| Compound | Method | Remark | Result |
|---|---|---|---|
| Si-terminated TiSi(210) (lattice constants b < c < a) with adsorbed SiCl2N(CH3)2 | RPBE//rev-vdW-DF2 | the same calculation in rev-vdW-DF2 missed its lab check | formation energy relative to CH4(g), NH3(g), SiH4(g), HCl(g) and H2(g) 0.20 eV |
| CHNC adsorbate on Co(0001) | rev-vdW-DF2 | this method missed its lab check | energy of formation from CH4(g), NH3(g) and H2(g) 3.77 eV |